Computed values

Q: What does r2SCAN+rVV10 give for monoclinic BiS2 [C2/m]?
A: The mass density is 6.29 g/cc, the ΔE vs. competing phases is 11 meV/atom and the cohesion energy is 3.27 eV/atom.

Q: What does r²SCAN give for hexagonal Ti3C2As [P63/mmc]?
A: The enthalpy of formation is -1.01 eV/atom.

Task: estimate the r²SCAN result for a (1 0 5) slab of tetragonal Er2O2Te [I4/mmm].
Answer: specific surface energy 0.86 J m-2

Q: What does r2SCAN+rVV10 give for triclinic InAsSe [P-1]?
A: The net spin moment is 0.00 μB/atom.

Task: estimate the r²SCAN result for a (1 1 0) slab of cubic YBi3O6 [Ia-3].
Answer: specific surface energy 0.39 J m-2

Q: What does r²SCAN give for a (0 0 1) slab of tetragonal Ti2Mo [I4/mmm]?
A: The E_vac − EF is 3.41 eV.

Task: estimate the r²SCAN result for orthorhombic Ca2RhPtP2 [Pmc21].
Answer: theoretical energy gap 0.00 eV

Task: estimate the r2SCAN+rVV10 result for the (10-11) surface of NaIn5S8 [R-3m] (remark: may be polar).
Answer: specific surface energy 1.04 J m-2